DFT results

* BaZnMn2F8 (P2/m): HSE06 hybrid DFT calculated E$_{g}$ 4.74 eV
* Ir$_{3}$PaRb$_{2}$O$_{12}$ (#166): r2SCAN meta-GGA calculated E$_{g}$ 0.00 eV
* C$_{14}$H$_{14}$CuN$_{4}$O$_{6}$ (#2): HSE06 hybrid DFT calculated E$_{g}$ 2.64 eV
* Ba(AsF6)2 (P-1): r²SCAN+rVV10 calculated E$_{g}$ 6.39 eV